r²SCAN predicts that NbZn$_2$Ga (space group #123) (-2.25% uniaxial deformation along [100], cell otherwise fixed) (remark: without LO-TO splitting) has a highest-frequency Γ mode without LO–TO splitting of 267 cm⁻¹.
PBEsol gives Hf$_6$CNO (space group #149) ([1$\bar{1}$00] axis strained uniaxially by -1.5%) (remark: without LO-TO splitting) a highest-frequency Γ mode without LO–TO splitting of 625 cm⁻¹.
PBEsol gives SrMg$_2$Bi$_2$ (space group #139) a lowest ω$_{opt}$(Γ) (< 0 if imaginary) of 56.69 cm⁻¹.
HSE06 gives ordered Ba$_{0.5}$Ca$_{0.5}$CuP (space group #164) a Hill-averaged shear modulus G$_H$ of 48.34 GPa, a Hill Young's modulus E$_H$ of 117.1 GPa, a C11 of 155.3 GPa, a C12 of 33.93 GPa, a C13 of 34.58 GPa and a C33 of 101.8 GPa.
PBEsol+SOC gives Ca$_2$GeTe$_2$F$_2$ (space group #115) a conduction-band effective mass of 1.67 m_0.
PBEsol predicts that Ba4MnZn3Ge4 (space group I-42m) has a polycrystalline shear wave velocity of 1.960 km s⁻¹ and an elastic-constant Debye temperature T$_D$ of 219.9 K.
MS-PBEl gives Ti$_2$VRh$_9$ (space group #164) a heat of formation of -0.62 eV/atom.
PBEsol predicts that ordered Ge$_{0.4}$Si$_{0.6}$ (space group #8) has an atomic volume of 21.0 A^3/atom.